Computed values

rhombohedral LiPO3NH3 (R3) by r²SCAN => net magnetic moment μ 0.00 μB per atom
SmZnAsO (P4/nmm) by r²SCAN (remark: 4f moments left out) => net magnetic moment μ 0.00 μB per atom
hexagonal ordered ZrFeGe0.5Si0.5 (P-6) by r²SCAN => net magnetic moment μ 0.00 μB per atom
orthorhombic Ca3Pd15Ag2 (Cmmm) by r²SCAN => net magnetic moment μ 0.00 μB per atom